Computed values

initially clean Mo(110) with 3.6 F atoms added per nm², recoil ejection of MoF from the surface, kick along the outward normal to the group MoF as a whole with ligands that it shared with its neighbours, which has 10 Mo-Mo and 2 F-Mo bonds to the surface and whose Mo lies 1.43 Å below the highest atom, 0.84 nm² cell at 0 K, one trajectory after a recoil of 9.093 eV / r2SCAN molecular dynamics / kinetic energy of MoF along the surface normal at t = 147.11 fs 0.94 eV / kinetic energy of MoF along the surface normal at t = 194.71 fs 0.49 eV / kinetic energy of MoF along the surface normal at t = 260.09 fs 0.27 eV